Computed values

Q: What does r²SCAN+rVV10 give for triclinic Cd(C$_{2}$H$_{6}$OS)$_{2}$(SCN)$_{2}$ (P$\bar{1}$)?
A: The number of electrons in occupied 2p states per N atom is 3.8, the band center ε_2p − E$_{VBM}$ of occupied N states is -3.22 eV, the number of electrons in occupied 1s states per H atom is 0.6, the band center ε_1s − E$_{VBM}$ of occupied H states is -5.21 eV, the number of electrons in occupied 4d states per Cd atom is 10 and the band center ε_4d − E$_{VBM}$ of occupied Cd states is -6.79 eV.

Q: What does r2SCAN give for orthorhombic TaCoNiIr (Pmmm)?
A: The minimum Ni–Ir interatomic distance is 2.63 Å and the minimum Ta–Co interatomic distance is 2.63 Å.

Q: What does r²SCAN+U give for monoclinic MgCoMn$_{3}$O$_{8}$ (C2/m)?
A: The number of electrons in occupied 3d states per Co atom is 7.2, the band center ε_3d − E$_{VBM}$ of occupied Co states is -2.76 eV, the number of electrons in occupied 3d states per Mn atom is 4.8, the band center ε_3d − E$_{VBM}$ of occupied Mn states is -4.57 eV, the number of electrons in occupied 2p states per O atom is 5.0 and the band center ε_2p − E$_{VBM}$ of occupied O states is -3.93 eV.

Task: estimate the r2SCAN result for the 197Au Mössbauer resonance in cubic HfCo$_{4}$Au (F$\bar{4}$3m).
Answer: Au quadrupole splitting 0.00 mm/s

Task: estimate the r2SCAN result for CaNbRh2 (P4/mmm).
Answer: minimum Nb–Rh interatomic distance 2.67 Å and minimum Ca–Rh interatomic distance 3.14 Å

Task: estimate the r2SCAN result for orthorhombic ZrCoSi$_{3}$ (Cmmm).
Answer: volume-normalised absorption cross-section of a small spherical particle in water over 400–700 nm 11 μm²/μm³ and volume-normalised absorption cross-section of a small spherical particle in water over 700–1350 nm 5.3 μm²/μm³

Q: What does r²SCAN+U give for cubic Ba$_{2}$CrPuO$_{6}$ (Fm$\bar{3}$m)?
A: The abs(C$_{Q}$) for Cr is 0.078 MHz, the frequency of the uppermost Cr NQR line is 0.039 MHz, the electric field gradient V$_{zz}$ at O is 4.70 ×10²¹ V/m², the asymmetry parameter of the electric field gradient at O is 0.08, the abs(C$_{Q}$) for O is 2.91 MHz and the frequency of the uppermost O NQR line is 0.871 MHz.

Q: What does r²SCAN with spin–orbit coupling give for LaFe2AsN (Cmcm)?
A: The MAE per unit volume is 0.81 MJ/m³ and the E$_{MAE}$ is 0.20 meV per magnetic atom.

Task: estimate the r2SCAN result for Fe2Pd9Cu (P4/mmm).
Answer: average partial charge on iron by Bader partitioning 0.86 e, average partial charge on palladium by Bader partitioning -0.22 e and average partial charge on copper by Bader partitioning 0.28 e

Q: What does r2SCAN give for TiNbSn (P63/mmc)?
A: The resistivity × MFP, worst axis is 16.5 ×10⁻¹⁶ Ω m².

Task: estimate the r2SCAN result for tetragonal CaPd$_{4}$Sn$_{2}$ (I4/mcm).
Answer: formation energy -0.67 eV/atom

Q: What does r²SCAN+rVV10 give for C7H17NaO10 (P21)?
A: The incompressibility is 24 GPa.

Q: What does r2SCAN give for hexagonal ScZnGa (P6$_{3}$mc)?
A: The minimum Zn–Ga interatomic distance is 2.52 Å and the minimum Sc–Zn interatomic distance is 2.81 Å.

Q: What does r2SCAN give for tetragonal LaGa$_{2}$Al$_{6}$ (P4/mmm)?
A: The density of states at the Fermi level is 0.45 per eV per atom.

Task: estimate the r2SCAN result for ZrNbNiP (P21/m).
Answer: bare Drude plasma energy 3.09 eV, unscreened plasma energy (minimum over polarisation directions) 2.18 eV, lowest bulk plasmon energy 19.16 eV, solar absorptivity of the opaque material 47 %, luminous transmittance of a 10 nm thick film 23 % and width of the hyperbolic frequency range 0.00 eV

Task: estimate the r2SCAN result for monoclinic MgBeS$_{2}$ (Cm).
Answer: electron band mass 0.48 mₑ

Q: What does r²SCAN+rVV10 shifted to the HSE06 gap give for monoclinic Bi$_{3}$ScSe$_{6}$ (P2$_{1}$/m)?
A: The long-wavelength refractive index is 3.67, the clamped-ion dielectric permittivity ε(∞) is 13.5, the refractive index n (λ = 589 nm) is 4.88, the optical anisotropy Δn in the long-wavelength limit is 0.224, the Δn at 589 nm is 0.654 and the threshold energy for direct absorption of 1 per micrometer is 1.45 eV.

Q: What does r2SCAN give for hexagonal Ca$_{7}$Pd$_{3}$ (P6$_{3}$mc)?
A: The Drude plasma energy ħΩ_p is 2.46 eV, the v$_{F}$,rms is 3.40 ×10⁵ m/s, the ρ·λ is 29.7 ×10⁻¹⁶ Ω m², the ω$_{p}$,min is 2.08 eV, the maximum plasma energy ħω_p is 3.08 eV and the ρλ along the most favorable axis is 20.0 ×10⁻¹⁶ Ω m².

Task: estimate the r2SCAN result for orthorhombic PbBiO$_{2}$Br (Cmcm).
Answer: electron band mass 0.33 mₑ

Task: estimate the HSE06 result for NaAgUSe3 (Cmcm).
Answer: computed E$_{g}$^dir 2.19 eV

Task: estimate the r2SCAN result for tetragonal BaGd$_{2}$PtO$_{5}$ (P4/mbm).
Answer: in-plane (ab) electron effective mass 1.1 mₑ and m$_{e}$* along c 1.7 mₑ

Task: estimate the r²SCAN+U+rVV10 result for roubaultite (Cu$_{2}$U$_{3}$O$_{8}$(CO$_{3}$)$_{2}$(OH)$_{2}$·4H$_{2}$O).
Answer: number of electrons in occupied 3d states per Cu atom 9.2, band center ε_3d − E$_{VBM}$ of occupied Cu states -3.13 eV, number of electrons in occupied 6d states per U atom 1.7, band center ε_6d − E$_{VBM}$ of occupied U states -3.45 eV, number of electrons in occupied 5f states per U atom 2.5 and band center ε_5f − E$_{VBM}$ of occupied U states -1.88 eV

Task: estimate the r2SCAN result for monoclinic MgAgGa$_{2}$ (C2/c).
Answer: interband ε$_{2}$ at 3 eV 10 and interband ε$_{2}$ at 5 eV 2.3

Task: estimate the r²SCAN+rVV10 result for monoclinic C$_{6}$H$_{5}$F$_{4}$NO$_{3}$S (P2$_{1}$/c).
Answer: mean Bader basin volume V$_{Bader}$ of C 9.4 Å3, mean Bader basin volume V$_{Bader}$ of H 5.4 Å3, mean Bader basin volume V$_{Bader}$ of O 17.8 Å3, mean Bader basin volume V$_{Bader}$ of N 9.0 Å3, mean Bader basin volume V$_{Bader}$ of S 4.8 Å3 and mean Bader basin volume V$_{Bader}$ of F 14.8 Å3

Task: estimate the r2SCAN result for monoclinic Sc$_{2}$Ti$_{4}$Al$_{3}$C$_{3}$ (C2/c).
Answer: number of electrons in occupied 3d states per Sc atom 1.7, centroid of the occupied Sc 3d PDOS (E$_{F}$ = 0) -2.13 eV, number of electrons in occupied 3d states per Ti atom 2.8, centroid of the occupied Ti 3d PDOS (E$_{F}$ = 0) -2.23 eV, number of electrons in occupied 3p states per Al atom 2.5 and centroid of the occupied Al 3p PDOS (E$_{F}$ = 0) -2.67 eV

Task: estimate the r2SCAN result for monoclinic LiMnIn$_{4}$S$_{8}$ (Cm).
Answer: average partial charge on lithium by Bader partitioning 0.89 e, average partial charge on manganese by Bader partitioning 1.37 e, average partial charge on indium by Bader partitioning 1.44 e and average partial charge on sulfur by Bader partitioning -1.00 e

Q: What does r2SCAN give for LaAg8Se6 (R-3)?
A: The resistivity × MFP, worst axis is 44.5 ×10⁻¹⁶ Ω m².

Task: estimate the r²SCAN+rVV10 result for anti-Th3P4-type Tb$_{4}$Bi$_{3}$.
Answer: density of states at the Fermi level 0.59 per eV per atom

Q: What does r2SCAN give for orthorhombic Mg$_{14}$ZrGa (Amm2)?
A: The abs(C$_{Q}$) for Ga is 35.6 MHz and the frequency of the uppermost Ga NQR line is 17.8 MHz.

Q: What does r2SCAN give for HfNb2Ga2 (P4/mbm)?
A: The interband ε$_{2}$ at 3 eV is 15 and the interband ε$_{2}$ at 5 eV is 9.6.

Q: What does r2SCAN give for Na4Cd2Si3O10 (C2/c)?
A: The n-type DOS effective mass is 0.45 mₑ, the CB effective density of states at 300 K is 7.6e+18 cm^-3, the energy offset of the second conduction band from the first is 0.43 eV, the effective mass of holes is 3.8 mₑ, the density-of-states mass m$_{d}$* for holes is 4.9 mₑ and the VB effective density of states at 300 K is 2.7e+20 cm^-3.

Task: estimate the r²SCAN+rVV10 result for monoclinic C$_{16}$H$_{13}$ClO$_{2}$ (P2$_{1}$).
Answer: volume 9.7 Å3/atom